DFT results

Bi₃SbTe₆ [R3̄m] by r²SCAN+rVV10 -> ρ_calc 7.29 g/cm³, energy relative to competing phases -2 meV atom⁻¹, atomization energy per atom 2.78 eV per atom
Ba12Br5F19 [P-62m], (0001) surface by r2SCAN -> γ_surf 0.5 J/m²
GaPt₃Ca₂ [R3̄m] by r2SCAN -> average volume per atom 18 Å^3/atom
Mg₂As₂O₇ [C2] by r2SCAN -> formation enthalpy -2.0 eV per atom